First-principles data

compound, space group, theory, V/N [Å³ per atom]
Y₂FeIn, P4/mmm, r²SCAN, 24.0
V₄Cr₃Al, P4/mmm, r²SCAN, 13.0